DFT results

Lu2IrCo (P4/mmm, tetragonal) was studied in DFT (r2SCAN), where its net magnetic moment equals 0.1 μB/atom.